crystal	symmetry	method	result
ScRhPtSn	I-4m2	r2SCAN meta-GGA	calculated band gap 0.0 eV
Hf5ZnBi3	P63/mcm	r2SCAN meta-GGA	reflectance (450 nm) 43 %; reflectance (550 nm) 52 %; reflectance (633 nm) 57 %; reflectance (650 nm) 57 %
Hf2Pt9Ag	P4/mmm	r2SCAN meta-GGA	bulk modulus 234 GPa
AgScP2O7	P21/c	HSE06 hybrid DFT	calculated band gap 5.3 eV
Sr2AuP	P21/m	r2SCAN+rVV10 shifted to the HSE06 gap	refractive index at long wavelengths 3.34; electronic permittivity 11.2; refractive index at 589 nm 4.17; birefringence at long wavelengths 0.072; birefringence at 589 nm 1.357; onset of direct absorption at 1 per μm 1.43 eV
Heusler Co2FeGe	Fm-3m	r2SCAN meta-GGA	volume 12 Å³/atom
Sc2V2C3	C2/m	r2SCAN meta-GGA	shear modulus 128 GPa; Young's modulus 308 GPa; Poisson ratio 0.20; density 4.40 g/cm³; hydrostatic bulk modulus 168 GPa; universal anisotropy index 0.22
AuNb2Se6	C2/m	r2SCAN+rVV10	mean Bader charge (Au) 0.01 e; mean Bader charge (Nb) 1.67 e; mean Bader charge (Se) -0.56 e
thallium triborate	C2/c	r2SCAN meta-GGA	bulk modulus 69 GPa
La2B3Cl	P-6m2	r2SCAN meta-GGA	elastic constant (C11) 179 GPa; elastic constant (C12) 39.3 GPa; elastic constant (C13) 39.5 GPa; elastic constant (C33) 107 GPa; elastic constant (C44) 37.1 GPa
CuAl2Si2O7F2	Pnma	r2SCAN+U	formation energy -3.0 eV/atom
MgFeVO4	P41	r2SCAN+U	site moments (Fe) 3.97 μB; site moments (V) -1.48 μB
BiAuTe	P3m1	r2SCAN+rVV10	permittivity at 633 nm (ε1) -33; permittivity at 633 nm (ε2) 26
TlNi2SbO6	R3	r2SCAN+U	magnetic moment 0.0 μB/atom
PdAlSi	F-43m	r2SCAN meta-GGA	mean Bader basin volume (Pd) 24.9 Å³; mean Bader basin volume (Al) 6.5 Å³; mean Bader basin volume (Si) 17.0 Å³
TaPt3	Pmmn	r2SCAN meta-GGA	mean interband ε2 from 800 to 2500 nm 27
Zr6Pt16Al7	Fm-3m	r2SCAN meta-GGA	volume 16 Å³/atom
Ca2LaCu4Si4	Immm	r2SCAN meta-GGA	resistivity times mean free path along worst axis 18.5 ×10⁻¹⁶ Ω m²
dizirconium carbide	R-3m	r2SCAN meta-GGA	interband ε2 (0.5 eV) 24; interband ε2 (0.75 eV) 30; interband ε2 (1 eV) 32; interband ε2 (1.25 eV) 23; interband ε2 (1.5 eV) 21; interband ε2 (2 eV) 12
Ag2HgSiTeSe3	Cm	r2SCAN+rVV10	band centre from the valence band top (filled shells, Te 5s) -11.40 eV; electrons per atom (filled shells, Te 5p) 4.5; band centre from the valence band top (filled shells, Te 5p) -2.75 eV; electrons per atom (filled shells, Se 4p) 4.7; band centre from the valence band top (filled shells, Se 4p) -3.22 eV
SrZnSi	P63/mmc	r2SCAN meta-GGA	mean interband ε2 from 800 to 2500 nm 7.8
Zr2PtSi	Amm2	r2SCAN meta-GGA	calculated band gap with spin-orbit coupling 0.00 eV
C13H7ClN2O2	P-1	r2SCAN+rVV10	electrons per atom (filled shells, N 2p) 3.6; band centre from the valence band top (filled shells, N 2p) -4.64 eV; electrons per atom (filled shells, Cl 3p) 5.1; band centre from the valence band top (filled shells, Cl 3p) -3.16 eV
KNaMg2P2	P4mm	r2SCAN meta-GGA	electron density of states mass 0.27 m_e; effective density of conduction states at 300 K 3.5e+18 per cm³; distance to the next conduction band 0.89 eV; hole mass 0.96 m_e; hole density of states mass 6.0 m_e; effective density of valence states at 300 K 3.7e+20 per cm³